formula & symmetry & method & lattice constant a [angstrom] & length of lattice vector c [angstrom] \\
\hline
WMoN$_2$ & P3m1 & PBEsol & 5.677 & 5.675 \\